According to LDA, HgAt2 (No. 137) has a shear modulus (Hill average) of 6.64 GPa, a Young's modulus (Hill average) of 17.82 GPa, an elastic constant C11 of 34.38 GPa, an elastic constant C12 of 9.54 GPa and an elastic constant C13 of 15.78 GPa.
At the BEEF-vdW level, Cs2CdSnI6 (No. 225) shows a shear modulus (Hill average) of 7.36 GPa, a Young's modulus (Hill average) of 19.18 GPa, an elastic constant C11 of 28.45 GPa, an elastic constant C12 of 10.13 GPa and an elastic constant C44 of 6.35 GPa.
According to SevenNet-0 (machine-learned potential), Li2NbSbO6 (No. 148) has a shear modulus (Hill average) of 83.24 GPa, a Young's modulus (Hill average) of 205.3 GPa, an elastic constant C11 of 230.2 GPa, an elastic constant C12 of 52.92 GPa, an elastic constant C13 of 90.25 GPa and an elastic constant C33 of 232.1 GPa.
At the PET-OMat-S (machine-learned potential) level, AlNbO4 (No. 119) shows a shear modulus (Hill average) of 62.12 GPa, a Young's modulus (Hill average) of 166.1 GPa, an elastic constant C11 of 330.1 GPa, an elastic constant C12 of 112.4 GPa, an elastic constant C13 of 114.1 GPa and an elastic constant C33 of 216.9 GPa.
At the PET-OMAD-S+D3(BJ) (machine-learned potential) level, W3MoS7O (Pm) shows a shear modulus (Hill average) of 50.89 GPa, a Young's modulus (Hill average) of 126.5 GPa, a highest zone-centre vibration of the computed cell of 550.1 cm⁻¹, an energy of mixing from W3MoS8 and W3MoO8 in the Pmm2 structure of 47.70 meV/atom and a Poisson's ratio (Hill average) of 0.243.
According to PBEsol, TlInPbBr2I2 (No. 8) has a shear modulus (Hill average) of 6.39 GPa, a Young's modulus (Hill average) of 17.01 GPa, a highest zone-centre vibration of the computed cell of 117.0 cm⁻¹, an energy of mixing from In2PbBr2I2 and Tl2PbBr2I2 in the C2/m structure of 0.137 meV/atom, a Poisson's ratio (Hill average) of 0.332 and a longitudinal speed of sound in a polycrystal of 2.051 km/s.
According to PBEsol, K4HClBr2 (No. 10) has a shear modulus (Hill average) of 8.65 GPa, a Young's modulus (Hill average) of 21.85 GPa, a Poisson's ratio (Hill average) of 0.263, a longitudinal speed of sound in a polycrystal of 3.383 km/s and a transverse speed of sound in a polycrystal of 1.918 km/s.
At the PET-MAD-S 1.6 (machine-learned potential) level, Ti4RuPd (No. 123) shows a shear modulus (Hill average) of 62.14 GPa, a Young's modulus (Hill average) of 161.1 GPa, an elastic constant C11 of 221.2 GPa, an elastic constant C12 of 83.82 GPa, an elastic constant C13 of 106.1 GPa and an elastic constant C33 of 159.4 GPa.
At the MACE-MPA-0 (machine-learned potential) level, ZnTl2SnP4 (No. 121) shows a shear modulus (Hill average) of 20.93 GPa, a Young's modulus (Hill average) of 56.49 GPa, an elastic constant C11 of 82.52 GPa, an elastic constant C12 of 53.17 GPa, an elastic constant C13 of 54.06 GPa and an elastic constant C33 of 76.27 GPa.
According to PET-OMAD-S (machine-learned potential), Hf4SiC2P (No. 187) has a shear modulus (Hill average) of 109.3 GPa, a Young's modulus (Hill average) of 270.7 GPa, an elastic constant C11 of 274.9 GPa, an elastic constant C12 of 102.0 GPa, an elastic constant C13 of 120.3 GPa and an elastic constant C33 of 324.3 GPa.
According to MACE-MPA-0 (machine-learned potential), TaV2N3 (No. 123) has a shear modulus (Hill average) of 113.7 GPa, a Young's modulus (Hill average) of 296.8 GPa, an elastic constant C11 of 542.6 GPa, an elastic constant C12 of 137.1 GPa, an elastic constant C13 of 134.0 GPa and an elastic constant C33 of 410.2 GPa.
According to PET-OMAD-S (machine-learned potential), ZrHgS2 (No. 166) has a shear modulus (Hill average) of 15.42 GPa, a Young's modulus (Hill average) of 38.46 GPa, an elastic constant C11 of 90.70 GPa, an elastic constant C12 of 17.08 GPa, an elastic constant C13 of 4.03 GPa and an elastic constant C33 of 30.95 GPa.
At the PET-OMat-S (machine-learned potential) level, Al2LaInSi (No. 107) (remark: doubtful: it relaxed to a cell whose proportions differ from the given one's by over 8%) shows a shear modulus (Hill average) of 15.97 GPa, a Young's modulus (Hill average) of 44.23 GPa, an elastic constant C11 of 88.85 GPa, an elastic constant C12 of 72.82 GPa, an elastic constant C13 of 46.75 GPa and an elastic constant C33 of 76.31 GPa.
According to PBEsol, Sc2Al3AgSe8 (No. 44) has a shear modulus (Hill average) of 21.42 GPa, a Young's modulus (Hill average) of 58.20 GPa, a highest zone-centre vibration of the computed cell of 349.6 cm⁻¹, an energy of mixing from Sc5AgSe8 and Al5AgSe8 in the F-43m structure of 14.34 meV/atom, a Poisson's ratio (Hill average) of 0.358 and a longitudinal speed of sound in a polycrystal of 4.522 km/s.
At the MACE-MPA-0 (machine-learned potential) level, BaScGaTe4 (P-42m) shows a shear modulus (Hill average) of 11.60 GPa, a Young's modulus (Hill average) of 29.08 GPa, an elastic constant C11 of 30.29 GPa, an elastic constant C12 of 10.11 GPa, an elastic constant C13 of 12.35 GPa and an elastic constant C33 of 53.29 GPa.
At the PBEsol level, Sn4GeSi3 (No. 8) shows a shear modulus (Hill average) of 36.98 GPa, a Young's modulus (Hill average) of 91.89 GPa, a highest zone-centre vibration of the computed cell of 342.9 cm⁻¹, an energy of mixing from Ge5Si3 and Sn5Si3 in the Cm structure of 9.982 meV/atom, a Poisson's ratio (Hill average) of 0.243 and a Vickers hardness (empirical estimate) of 5.583 GPa.
At the MACE-MPA-0 (machine-learned potential) level, Fe3MoAl2 (No. 156) shows a shear modulus (Hill average) of 59.81 GPa, a Young's modulus (Hill average) of 161.3 GPa, a highest zone-centre vibration of the computed cell of 369.5 cm⁻¹, an energy of mixing from Fe2Al and Mo2Al in the P-3m1 structure of 78.99 meV/atom, a Poisson's ratio (Hill average) of 0.348 and a longitudinal speed of sound in a polycrystal of 6.153 km/s.
At the PET-MAD-S 1.6 (machine-learned potential) level, K2LiAs (R3m) shows a shear modulus (Hill average) of 9.19 GPa, a Young's modulus (Hill average) of 22.28 GPa, an elastic constant C11 of 39.12 GPa, an elastic constant C12 of 13.03 GPa, an elastic constant C13 of 5.15 GPa and an elastic constant C33 of 12.39 GPa.
At the PET-MAD-S 1.6 (machine-learned potential) level, Cs2K2CdP2 (R-3m) shows a shear modulus (Hill average) of 7.31 GPa, a Young's modulus (Hill average) of 19.12 GPa, an elastic constant C11 of 28.47 GPa, an elastic constant C12 of 10.39 GPa, an elastic constant C13 of 5.46 GPa and an elastic constant C33 of 51.84 GPa.
At the SevenNet-l3i5 (machine-learned potential) level, Cs3TeO3F3 (No. 146) shows a shear modulus (Hill average) of 9.86 GPa, a Young's modulus (Hill average) of 26.47 GPa, an elastic constant C11 of 40.38 GPa, an elastic constant C12 of 20.95 GPa, an elastic constant C13 of 23.89 GPa and an elastic constant C33 of 33.91 GPa.
At the PET-OMAD-S (machine-learned potential) level, Ir2Au (No. 139) shows a shear modulus (Hill average) of 109.5 GPa, a Young's modulus (Hill average) of 287.8 GPa, an elastic constant C11 of 469.1 GPa, an elastic constant C12 of 157.4 GPa, an elastic constant C13 of 194.5 GPa and an elastic constant C33 of 324.0 GPa.
At the PET-OMAD-S (machine-learned potential) level, GaGeSb (No. 166) shows a shear modulus (Hill average) of 24.01 GPa, a Young's modulus (Hill average) of 62.06 GPa, an elastic constant C11 of 82.44 GPa, an elastic constant C12 of 33.76 GPa, an elastic constant C13 of 29.98 GPa and an elastic constant C33 of 96.08 GPa.
At the SevenNet-0+D3(BJ) (machine-learned potential) level, LiSr2PO (No. 123) shows a shear modulus (Hill average) of 29.70 GPa, a Young's modulus (Hill average) of 76.35 GPa, an elastic constant C11 of 119.4 GPa, an elastic constant C12 of 40.25 GPa, an elastic constant C13 of 34.99 GPa and an elastic constant C33 of 83.40 GPa.
At the PBEsol level, Cd5SnS5Te (No. 156) shows a shear modulus (Hill average) of 12.80 GPa, a Young's modulus (Hill average) of 36.24 GPa, an elastic constant C11 of 92.98 GPa, an elastic constant C12 of 58.23 GPa, an elastic constant C13 of 53.96 GPa and an elastic constant C33 of 130.9 GPa.